At the r2SCAN level, an O atom (bonded to 4 In; 2.48 Å from the defect) at an O vacancy holding two H (charge +2; as one H on metal and a hydroxyl; the missing O was bonded to 4 In; nearest metals In at 1.9 Å, In at 2.2 Å, In at 2.3 Å, In at 2.3 Å and Zn at 3.5 Å) in non-crystalline In-Zn oxide of metal composition In:Zn = 1:1 (remark: not checked against measurements; a learned potential made the glass; without the cell's charged background, about 0.2 eV higher per unit of positive charge; with the core hole its sign may differ) shows a ΔE_B(O 1s, initial state) with respect to the pristine-film O average of 0.43 eV and an O 1s BE shift (initial state only, same atom, defective minus pristine) of 0.27 eV.